Simulation summary

## BaAuSb [P-6m2]
HSE06 results
theoretical bandgap: 0.00 eV